First-principles data

Calculations on a hydrogen interstitial defect neighboring a fluorine interstitial defect (H_i–F_i) in bixbyite indium(III) oxide (space group Ia-3) (charge +1, spin 1/2, about C1 symmetry, nucleus: In with 6 O at 2.10 to 2.22 Å, 2.22 Å from the atom with the most spin) with HSE06 (remark: the defect's images may have set the spin's place; the isotropic part lacks core polarization) yield a ¹¹⁵In hyperfine A-tensor eigenvalue with the smallest absolute value of -216 MHz, a ¹¹⁵In A-tensor principal component (middle in magnitude) of -233 MHz and a ¹¹⁵In hyperfine A-tensor eigenvalue with the largest absolute value of -235 MHz.